DFT results

otherwise H-covered Ge(110), band of the bend of H bonded to Ge and Si (the lower in wavenumber of 2 such; one mode per cell) at the reacting site after the step SiH3* → SiH* + H2(g) (at two bonded surface atoms (Ge-SiH3 and Ge-H)), 1.4 nm² cell | PBEsol (remark: the product may have lower forms) | ν̃_harm: 647 1/cm
a-Al2O3 on a-InGaZn4O7, mean line of the regular Al atoms inside the amorphous Al2O3 in a stack | HSE06 ΔSCF (remark: one small model of the interface) | binding energy (BE) of aluminum 2p electrons referred to the top of the valence band of amorphous InGaZn4O7, calibrated using one measured line: 72.05 eV
a-Ga2O3, Ga atom (bonded to 4 O at 1.81 to 1.93 Å) (the higher in coupling of 2 such), melt-quench model no. 2, without defects | r²SCAN (remark: such values missed their lab check; a learned potential made the glass) | C_Q (e²qQ/h) of ⁷¹Ga: 22.4 MHz | asymmetry parameter of the nuclear quadrupole interaction: 0.61
zinc-blende AlAs (F-43m), interstitial Ag | G0W0@r2SCAN + r2SCAN relaxation energies (remark: a lower state may be missing; less sure for a partly filled d or f shell; not converged with the cell's size; not checked against measurements) | (+/0) charge transition level above the VBM: 2.09 eV
MoF6 over fluorinated rutile TiO2(110) bearing F at 5.2 nm⁻² in terminal and 5.2 nm⁻² in bridging sites, non-dissociative adsorption, θ = 0.87 nm⁻² | r2SCAN+rVV10 (remark: the surface is metastable, as it has a lower form) | nearest nonbonded approach of adsorbate Mo to surface F: 3.48 Å | largest Δr(Mo–F) upon adsorption: 0.005 Å
BuSH adsorbed on amorphous SiO2 with 4.1 Si-CH3 per nm², non-dissociative adsorption, θ = 0.69 nm⁻² | rev-vdW-DF2//r2SCAN+rVV10 (remark: not checked against measurements; one small patch, and a learned potential made the glass) | ΔE_ads (negative means binding): -0.57 eV
amorphous InGaZnO4 with 6.9 OH groups/nm², surface Ga atom (bonded to 4 O, and to Cl of the adsorbate; 2.0 Å below the adsorbate-free surface's top heavy atom) beside intact adsorbed AlCl3, adsorbed at an areal density of 0.86/nm² | PBEsol ΔSCF on r2SCAN+rVV10 geometries (remark: its lab check passed, but had no case like this; one small patch, and a learned potential made the glass; the surface is metastable, as it has a lower form; a bond of the surface opens) | Ga 2p3/2 CLS relative to the substrate component: 0.97 eV
gas-phase reaction WCl4(OH)2 → WCl3(OH)2 + Cl | a collision-limit estimate on ωB97M-V//PBE0-D3(BJ) (remark: not checked against measurements) | upper bound on log10(k∞/s⁻¹) at 200 °C: -4.9 | upper bound on log10(k∞/s⁻¹) at 300 °C: -1.0 | upper bound on log10(k∞/s⁻¹) at 400 °C: 1.8
bare Ru(0001) surface, reaction Hf(OiPr)4 → C12H27HfO4* + H* (by C-H scission; Hf(OiPr)4 = tetraisopropoxohafnium) at a full inhibitor layer of aniline (bound by aniline → C6H6N* + ½ H2; 1.9 per nm²), A = 1.57 nm², P = 10 Pa | transition-state theory on optB88-vdW//r2SCAN+rVV10 (remark: not checked against measurements; an unconfirmed saddle; assumes that the H is carried off; with estimated vibrations) | log10 of the net rate per site in s⁻¹ at 150 °C, ignoring competing reactions: 0.8 | log10 of the net rate per site in s⁻¹ at 250 °C, ignoring competing reactions: 3.1 | log10 of the net rate per site in s⁻¹ at 350 °C, ignoring competing reactions: 3.8
ion-pair production in the gas phase (e + GaCl3(AsH3) → GaCl2(AsH3)⁺ + Cl⁻ + e) | ωB97M-V//ωB97X-D3(BJ) (remark: not checked against measurements) | thermochemical reaction threshold ΔE(0 K): 7.48 eV
Ti(CH2)(CH3)Cp2 adsorbed on Al-terminated Al3Ti(110) | rev-vdW-DF2 (remark: this method missed its lab check) | formation energy relative to Ti(s), CH4(g) and H2(g): 10.73 eV
gaseous RuH2, name: ruthenium dihydride | ωB97M-V//ωB97X-D3(BJ) (remark: not checked against measurements; spin-contaminated) | electron affinity at the fixed neutral geometry: 0.46 eV
wurtzite CoO(0001) with 5.7 bridging OH per nm² (a model of cobalt's native oxide), reaction HfCl4 → HfCl3* + Cl* at a full inhibitor layer of aniline (bound by aniline + OH* → C6H6N* + H2O; 3.6 per nm²), less one molecule per cell,, 1.40 nm² cell, gas at 10 Pa | transition-state theory on rev-vdW-DF2//r2SCAN+rVV10 (remark: not checked against measurements; the product can fall back, so it assumes a further step that takes 1 s; this method nearly closes the oxide's gap; with estimated vibrations) | log10 of the net rate per site in s⁻¹ at 150 °C, ignoring competing reactions: 0.2 | log10 of the net rate per site in s⁻¹ at 250 °C, ignoring competing reactions: 0.4 | log10 of the net rate per site in s⁻¹ at 350 °C, ignoring competing reactions: 0.5
Mo_6 cluster adsorbed on Mo(110), lowest-energy geometry found, no chemical reaction with the support | r2SCAN+rVV10 (remark: this method missed its lab check) | Eb/n relative to isolated adatoms (positive = attractive): 0.48 eV | energy cost of splitting off one atom as an isolated adatom: 0.91 eV | energy per atom relative to the bulk metal: 0.65 eV | cluster binding energy per atom with respect to atoms in vacuum (> 0 if bound): 5.33 eV | energy required to break up into separate 4- and 2-atom clusters on the surface: 0.88 eV | energy required to break up into separate 3- and 3-atom clusters on the surface: 1.28 eV
surface reaction CH3C(CH3)NCCH_ads → CH3C(CH3)N_ads + CHC_ads at the Co/Si-terminated (100) surface of CoSi | rev-vdW-DF2 (remark: the barrier may be too low, as DFT didn't follow the whole path) | dTS(C-N), breaking bond: 2.17 Å | magnitude of the imaginary frequency at the transition state in the rigid-slab approximation: 50 1/cm | q_Bader(ads) at the TS: -2.02 e | E_ZPE(TS) − E_ZPE(IS): -0.09 eV
Cu2O(100) surface bearing 5.6 bridging OH groups per nm², representing the native oxide of copper, reaction O-H* + Ru(tmm)(CO)3 → O-Ru(CO)3(tmm·H)* (Ru(tmm)(CO)3 = tricarbonyl(trimethylenemethane)ruthenium) at a full inhibitor layer of aniline (bound by aniline + OH* → C6H6N* + H2O; 4.2 per nm²), less one molecule per cell,, cell footprint 1.43 nm² | optB88-vdW//r2SCAN+rVV10 (remark: not checked against measurements) | ΔE_rxn (separated reactants → adsorbed products): 0.40 eV